DFT results

[r2SCAN] In3PdPt in P2/m, #10: mean distance from the Pd site to its 10 nearest neighbours = 2.872 Å